{"formula": "Rh2Cu3Ni3Pd4", "sg": "I4/mmm", "xc": "PET-OMat-S (machine-learned potential)", "E_f [eV atom⁻¹]": 0.0}
{"formula": "CrNbCN", "sg": "R3m", "xc": "TM", "net spin moment [μ_B/atom]": 0.5}